DFT results

LiPd3 in Fm-3m by PBE -> density ρ 9.10 g/cm^3, formation energy ΔEcp relative to the most competing phases 86 meV atom⁻¹, E_coh 3.37 eV atom⁻¹, electronic DOS g(EF) 1.44 per eV per atom
rock-salt LaSb in Fm-3m, No. 225 by r2SCAN+rVV10 -> density ρ 6.21 g/cm^3, formation energy ΔEcp relative to the most competing phases -270 meV atom⁻¹, E_coh 5.03 eV atom⁻¹, electronic DOS g(EF) 0.07 per eV per atom [measured: cohesive energy = 913 kJ/mol, or 4.73 eV per atom (heats of formation)]
ThTiO4 in I41/amd by r²SCAN -> density ρ 6.38 g/cm^3, formation energy ΔEcp relative to the most competing phases 32 meV atom⁻¹, E_coh 7.37 eV atom⁻¹
BaSrAlRuO6 in F-43m, No. 216 by r²SCAN -> density ρ 6.28 g/cm^3, E_coh 5.64 eV atom⁻¹
ordered GeSe0.5S0.5 in P63mc, No. 186 by r2SCAN+rVV10 -> density ρ 4.74 g/cm^3, formation energy ΔEcp relative to the most competing phases 20 meV atom⁻¹, E_coh 3.73 eV atom⁻¹
La2NiAlO6 in P21/c, No. 14 by r2SCAN+U -> density ρ 6.84 g/cm^3, formation energy ΔEcp relative to the most competing phases 15 meV atom⁻¹
Zr5CuSb3 in P63/mcm, No. 193 by r2SCAN+rVV10 -> density ρ 7.94 g/cm^3, formation energy ΔEcp relative to the most competing phases -64 meV atom⁻¹, E_coh 5.52 eV atom⁻¹, electronic DOS g(EF) 0.45 per eV per atom
Li3CuF6 in P21/c, No. 14 by r²SCAN -> density ρ 3.50 g/cm^3, formation energy ΔEcp relative to the most competing phases 9 meV atom⁻¹, E_coh 3.98 eV atom⁻¹
LuPt2Sn in P63/mmc, No. 194 by PBE -> density ρ 14.17 g/cm^3, formation energy ΔEcp relative to the most competing phases -18 meV atom⁻¹, E_coh 5.57 eV atom⁻¹, electronic DOS g(EF) 0.43 per eV per atom
AgScSe2 in R-3m, No. 166 by r2SCAN+rVV10 -> density ρ 5.95 g/cm^3, formation energy ΔEcp relative to the most competing phases 38 meV atom⁻¹, E_coh 4.44 eV atom⁻¹ [measured: AgScSe2 (orthorhombic, AgErSe2 type, P212121): density = 5.33 g/cm³ (X-ray density)]
Na2HfCl6 in P21/c, No. 14 by r2SCAN+rVV10 -> density ρ 3.34 g/cm^3, formation energy ΔEcp relative to the most competing phases -38 meV atom⁻¹, E_coh 4.07 eV atom⁻¹
MnSi in Pm-3m, No. 221 by PBE -> density ρ 6.31 g/cm^3, formation energy ΔEcp relative to the most competing phases 137 meV atom⁻¹, E_coh 4.54 eV atom⁻¹, electronic DOS g(EF) 0.98 per eV per atom [measured: MnSi (cubic, P213): density = 5.9 g/cm³]
Na2Fe3As4 in Ibam by r²SCAN -> density ρ 5.00 g/cm^3, formation energy ΔEcp relative to the most competing phases 70 meV atom⁻¹, E_coh 3.32 eV atom⁻¹, electronic DOS g(EF) 0.30 per eV per atom
TmNiBeSi in Cmc21, No. 36 by PBE -> density ρ 7.38 g/cm^3, electronic DOS g(EF) 0.35 per eV per atom
SrCa2Br6 in R-3 by r2SCAN+rVV10 -> density ρ 3.55 g/cm^3, formation energy ΔEcp relative to the most competing phases 25 meV atom⁻¹, E_coh 4.00 eV atom⁻¹
V6Ge2C in P-3m1, No. 164 by r²SCAN -> density ρ 6.75 g/cm^3, E_coh 5.22 eV atom⁻¹, electronic DOS g(EF) 0.676 per eV per atom
Li3CoO4 in Pmn21 by r2SCAN+U -> density ρ 2.92 g/cm^3, formation energy ΔEcp relative to the most competing phases 151 meV atom⁻¹
CdZrF6 in Fm-3m, No. 225 by r²SCAN -> density ρ 3.48 g/cm^3, formation energy ΔEcp relative to the most competing phases 37 meV atom⁻¹, E_coh 4.94 eV atom⁻¹
Na2P3 in Fmmm by r²SCAN -> density ρ 2.10 g/cm^3, E_coh 2.89 eV atom⁻¹
RbCuCl3 in C2/c, No. 15 by r²SCAN -> density ρ 3.27 g/cm^3, formation energy ΔEcp relative to the most competing phases -6 meV atom⁻¹, E_coh 3.08 eV atom⁻¹
Ba4Cr2S4I5 in I4/m by r2SCAN+rVV10 -> density ρ 4.78 g/cm^3, formation energy ΔEcp relative to the most competing phases 58 meV atom⁻¹, E_coh 4.18 eV atom⁻¹
hcp Zn in P63/mmc by r²SCAN -> density ρ 7.57 g/cm^3, formation energy ΔEcp relative to the most competing phases 0 meV atom⁻¹, E_coh 1.47 eV atom⁻¹, electronic DOS g(EF) 0.18 per eV per atom [measured: density = 7100 kg/m³ (hcp, 293 K), cohesive energy = 1.35 eV per atom (hcp)]
Re4Cu3C in P-6m2, No. 187 by r²SCAN -> density ρ 15.46 g/cm^3, formation energy ΔEcp relative to the most competing phases 163 meV atom⁻¹, E_coh 6.05 eV atom⁻¹, electronic DOS g(EF) 0.48 per eV per atom
ScZrCoZn in F-43m, No. 216 by PBE -> density ρ 6.28 g/cm^3, E_coh 4.40 eV atom⁻¹, electronic DOS g(EF) 0.61 per eV per atom
cubic perovskite SrCoO3 in Pm-3m, No. 221 by r2SCAN+U -> density ρ 5.77 g/cm^3, electronic DOS g(EF) 0.22 per eV per atom [measured: density = 5.605 g/cm³ (perovskite, from unit-cell volume)]
FeP2O6 in I-42m, No. 121 by r²SCAN -> density ρ 2.22 g/cm^3, E_coh 5.25 eV atom⁻¹
TiMn2B4 in Immm, No. 71 by r²SCAN -> density ρ 5.61 g/cm^3, formation energy ΔEcp relative to the most competing phases 31 meV atom⁻¹, E_coh 5.84 eV atom⁻¹, electronic DOS g(EF) 0.27 per eV per atom
wurtzite LiCl by r2SCAN+rVV10 -> density ρ 1.75 g/cm^3, formation energy ΔEcp relative to the most competing phases 19 meV atom⁻¹, E_coh 3.57 eV atom⁻¹ [measured: LiCl (Fm-3m): cohesive energy = 689.66 kJ/mol (298.15 K, atomisation enthalpy at 298 K); LiCl (rock-salt, Fm-3m): density = 2.068 g/cm³ (298 K)]
β-WB in Cmcm, No. 63 by r²SCAN -> density ρ 15.62 g/cm^3, E_coh 7.44 eV atom⁻¹, electronic DOS g(EF) 0.38 per eV per atom [measured: density = 16 g/cm³ (β); WB (tetragonal, I41/amd): cohesive energy = 7.73 eV per atom (atomization energy from thermochemical data at 298 K)]
LiV2O5 in Pm, No. 6 by r²SCAN -> density ρ 3.54 g/cm^3, formation energy ΔEcp relative to the most competing phases 51 meV atom⁻¹, E_coh 5.68 eV atom⁻¹
NaZnAs in P4/nmm, No. 129 by PBE -> density ρ 4.33 g/cm^3, formation energy ΔEcp relative to the most competing phases -81 meV atom⁻¹, E_coh 2.14 eV atom⁻¹
LaPtIn4 in Pmma by r²SCAN -> density ρ 9.08 g/cm^3, formation energy ΔEcp relative to the most competing phases 111 meV atom⁻¹, E_coh 3.79 eV atom⁻¹, electronic DOS g(EF) 0.53 per eV per atom